First-principles data

We ran r2SCAN on an In atom (with a share of the trapped electrons; neighbours O at 2.11, 2.21, 2.23 and 2.35 Å; nearest metal Zn at 2.58 Å; 2.5 Å from the defect) at interstitial H (charge -1; as a hydroxyl; nearest metals In at 2.5 Å, In at 2.5 Å, In at 2.7 Å, Zn at 2.8 Å and Zn at 2.8 Å) in a-InGaZnO4 (cooling rate 3 K/ps) (remark: a learned potential made the glass; it may ionize in a larger cell; metals trap two of the electrons, and in HSE06 such forms are almost never as stable as charge +1; includes a lasting rearrangement of the glass) and found that its change in s-orbital occupation in the atomic sphere relative to the same atom in the defect-free structure is 0.17.